When the reaction H* + H* → H2(g) (recombinative desorption) at neighbouring atoms of two dimers in one row (Si-H and Si-H) on otherwise clean Si(001)-2×1, with one C atom just under the site (2.36 nm² cell) is calculated with rev-vdW-DF2//r²SCAN+rVV10 (remark: not checked against measurements; a bare dimer is flat rather than buckled in some state; a state with two lone dangling bonds may have a lower, spin-polarized form), the reaction energy to the separated products is 2.07 eV, the ΔE_rxn (adsorbed products, before desorption) is 2.03 eV and the ΔE_des of the gaseous product is 0.04 eV.

We ran r²SCAN ΔSCF on r²SCAN+rVV10 geometries on an N atom (in C6H18N3Si; bonded to 2 C and Si; accepting an H bond from O) of the adsorbed product of the step O-H* + SiH(NMe2)3 → O-Si(NMe2)3* + H2 on α-cristobalite SiO2(101) surface with 4.9 single silanol groups per nm² (θ = 0.61 nm⁻²) (remark: its lab check passed, but had no case like this; the product may have lower forms) and found that its N 1s XPS binding energy referred to the vacuum level of the surface before adsorption and calibrated to a single measured peak is 404.34 eV.

When CH3O* dissociation to CH3* + O* on the TiN(100) surface exposing both N and Ti is calculated with optB88-vdW//rev-vdW-DF2 (remark: not checked against measurements), the reaction energy E_rxn, non-interacting separate adsorbates is -0.10 eV.

We ran r²SCAN on a Zn atom (bonded to 4 O; 3.73 Å from the defect) at an O vacancy (charge +2; the missing O was bonded to 1 Ga and 3 Zn; nearest metals Zn at 2.3 Å, Zn at 2.4 Å, Ga at 2.7 Å, Zn at 2.7 Å and Zn at 3.2 Å) in amorphous oxide of Ga and Zn in the atomic ratio 1:5 (remark: such values missed their lab check; a learned potential made the glass) and found that its zinc-67 quadrupolar coupling C_Q is 15.1 MHz and its quadrupolar asymmetry parameter ηQ is 0.73.

When H3O⁺-assisted hydrolysis of Si(NH2)3–NHBH2 (a cluster mimicking SiBN) at the Si–N bond in water (with 3 extra explicit water molecules and 1 M etchant, via an associative route) is calculated with ωB97M-V/C-PCM//B3LYP-D4 (remark: this method missed its lab check), the Gibbs free energy change for forming the third intermediate (adduct) from the isolated reactants at 25 °C is -106.0 kJ/mol, the Gibbs energy of the fourth transition state relative to the separated reactants (Si-N breaks and 3 H transfers, 25 °C) is 32.2 kJ/mol and the ΔG of the product complex vs. separated reactants (25 °C) is -126.5 kJ/mol.

When the reaction HfCl4 → HfCl3* + Cl* at a full inhibitor layer of diethyl sulfide (bound by Et2S → C2H5S* + C2H5*; 2.5 per nm²), less one molecule per cell, on clean ruthenium (0001) surface (1.57 nm² of surface per supercell) is calculated with r²SCAN+rVV10 (remark: not checked against measurements; an unconfirmed saddle), the ΔETS (vs. separated reactants) is -2.67 eV, the activation barrier from the adsorbed state is 0.24 eV and the increase in TS energy caused by the inhibitor, relative to the uninhibited surface, each at its best site is 0.15 eV.

We ran ωB97M-V//PBE0-D3(BJ) on the gas-phase reaction AlMe2(NHiPr) → AlMe2(NH2) + propene (remark: not checked against measurements) and found that its reaction enthalpy at 298 K is 62.1 kJ/mol, its ΔG (298 K, 1 bar) is 12 kJ/mol, its ΔG (500 K, 1 bar) is -25 kJ/mol and its ΔG (700 K, 1 bar) is -62 kJ/mol.

We ran ωB97X-D3(BJ) on gaseous WF5(SH) (name: pentafluoro(sulfanyl)tungsten) and found that its zero-point vibrational energy is 0.597 eV, its lowest vibrational frequency in the harmonic approximation is 48 cm^-1 and its max. harmonic vib. freq. is 2761 cm^-1.

We ran transition-state theory on HSE06-D3(BJ)//r²SCAN+rVV10 on the reaction O-H* + MoOCl4 → O-MoOCl3* + HCl on amorphous Al2O3 with 7.2 OH per nm² (1.11 nm² cell, gas at 10 Pa) (remark: r2SCAN+rVV10 missed its lab check on sticking probabilities; includes a surface proton's move; one patch of a glass that a learned potential made; other bonds change too; the slab has a lower form) and found that its Arrhenius activation energy of the reaction from the adsorbed state at 250 °C is 0.23 eV and its log10 of the rate constant from the adsorbed state in s⁻¹ at 250 °C is 10.9.

We ran ωB97M(2) with measured sublimation enthalpies on the reaction MoOCl3(g) + 8/3 SiH(CH3)3(g) → Mo(s) + 7/3 SiCl(CH3)3(g) + 1/3 SiCl2(g) + CO(g) + 17/6 H2(g) (remark: the same calculation in ωB97M-V missed its lab check) and found that its 298 K reaction enthalpy is -0.72 eV.

When a shorted capacitor of polar (Pca21) Hf0.5Zr0.5O2 (001) between Ta-ended TaN(111) electrodes (8 cation planes thick, ordered alloy, rock-salt TaN strained to fit the film, abrupt single-domain model, polarization counted from cubic fluorite, polarized from bottom to top, with one O vacancy in the outermost layer at the top interface, one per 79 Å², neutral cell, planes counted from the interface that the polarization points away from) is calculated with r²SCAN+rVV10 (remark: not checked against measurements; an electrode reconstructed), the mean cation Bader charge q_Bader in cation plane 1 is 2.32 e, the mean cation Bader charge q_Bader in cation plane 2 is 2.66 e, the mean cation Bader charge q_Bader in cation plane 3 is 2.67 e, the mean cation Bader charge q_Bader in cation plane 4 is 2.67 e, the mean cation Bader charge q_Bader in cation plane 5 is 2.67 e and the mean cation Bader charge q_Bader in cation plane 6 is 2.67 e.

When the recoil ejection of P from the surface of adsorbate-free GaP(110) (single trajectory, P bonded to 3 Ga atoms of the slab and 0.01 Å lower than the highest atom, given 8.15 eV of kinetic energy along the outward normal, 1.25 nm² supercell, T = 0 K) is calculated with r²SCAN molecular dynamics, the magnetisation integrated within the P's atomic spheres at t = 88.89 fs is 1.17 μ_B.

When the gas-phase reaction NbF5 + NH3 → NbF4(NH2) + HF is calculated with ωB97M(2)//PBE0-D3(BJ) (remark: not checked against measurements), the reaction enthalpy at 298 K is 54.3 kJ/mol.

We ran PBEsol on HSE06 geometries on the point defect Li_Hf in baddeleyite-type HfO2 (charge -2, spin 1/2, about C1 symmetry, nucleus: O with 3 Hf at 2.04 to 2.18 Å, 2.73 Å from the atom with the most spin) (remark: this charge is never the stable one) and found that its isotropic hyperfine interaction with the oxygen-17 nucleus is -7.06 MHz, its ¹⁷O dipolar hyperfine coupling T (A∥ = a_iso + 2T) is -10.3 MHz, its ¹⁷O quadrupole coupling constant is 1.09 MHz and its Voronoi spin population of the atom is 0.064 electrons.

When ClF3/H/Si0.5Ge0.5(100)-(2×1) with 1 ML H, i.e. one H per surface dimer atom (coverage 0.82 per nm², reacted: split into Cl (on Si) and 3 × F (on Si), 3 Cl-F bonds opened) is calculated with RPBE-D3//r²SCAN+rVV10 (remark: not checked against measurements; one random arrangement of the alloy; other products may be lower), the adsorption energy of the reacted state relative to the gas-phase molecule (negative if exothermic) is -8.91 eV.

We ran B2GP-PLYP-D3(BJ)//ωB97X-D3(BJ) on the gas-phase ion-pair formation e⁻ + SeH(NEtMe) → Se(NEtMe)⁺ + H⁻ + e⁻ (remark: not checked against measurements) and found that its thermodynamic threshold energy at 0 K is 9.62 eV.